First-principles data

With LDA, we obtain for BiSc3Se4TeS (No. 8) (remark: doubtful: it includes the strain energy of another functional's geometry) a mixing energy relative to Bi4Se4TeS and Sc4Se4TeS in the C2/m structure of 10.80 meV/atom.